DFT results

* amorphous SiO2 with 4.1 OH per nm², reaction O-H* + SiH2Me2 → O-SiHMe2* + H2 (first ligand exchange), 1.45 nm² cell: RPBE//r2SCAN+rVV10 (remark: r2SCAN+rVV10 missed its lab check on barriers; one patch of a glass that a learned potential made) barrier height ΔE‡ referenced to the adsorbed reactant state 1.65 eV, E(TS) − E(separated reactants) 1.80 eV, Ea,rev (from adsorbed products) 2.39 eV, effective activation barrier E_eff (maximum height of any state above any preceding state, desorption included) 1.80 eV
* β-Si3N4(0001) (NH2: 6.0 nm⁻², NH: 6.0 nm⁻²), etch step (*N)2(*NH)Si(OCH3) + HF(g) + H2O(g) → (*N)2SiF(OCH3)···*NH2 + H2O(g) (HF adding across the Si-N back bond (to *NH), with H2O as the proton's relay), 1.50 nm² cell: rev-vdW-DF2//r2SCAN+rVV10 (remark: r2SCAN+rVV10 missed its lab check on barriers) ΔE‡ relative to the adsorbed reactants 1.09 eV, ΔE‡ measured from the separated reactants -0.13 eV, activation barrier in the backward direction from an intermediate 0.37 eV, ΔE_overall (maximum of later-state minus earlier-state energy, incl. desorption) 1.48 eV
* Si(111):F with one F per top Si, etch step (*Si)3Si• + IF5(g) → (*Si)3SiF + IF4(g) (the dangling bond taking F from IF5), 1.15 nm² cell: HSE06-D3(BJ)//r2SCAN+rVV10 with a ωB97M-V cluster correction (remark: r2SCAN+rVV10 missed its lab check on barriers; semilocal DFT tends to lower or remove radicals' barriers) intrinsic barrier from the adsorbed state 0.39 eV, energy of the TS referenced to the separated reactants 0.03 eV, Ea,rev (from the adsorbed products) 1.95 eV, max_(i<j) (Ej − Ei) along the reaction path, including desorption 0.39 eV
* otherwise clean pseudomorphic Si0.5Ge0.5(001)-2×1 on Si (−2.0% in-plane strain), reaction PH2* → PH* + H* (decomposition of an adsorbed fragment; the group's H moves to a surface Si atom that is two bonds from its site, and its P atom bonds to a surface Ge atom that is two bonds from its site) at the two atoms of one dimer (Si-PH2 and Si-H), 2.36 nm² cell: r2SCAN+rVV10 (remark: this method missed its lab check on barriers; a state with two lone dangling bonds may have a lower, spin-polarized form; one random arrangement of the alloy; the reference surface relaxed to a lower form) activation energy barrier (Ea) 0.89 eV, backward reaction barrier 0.81 eV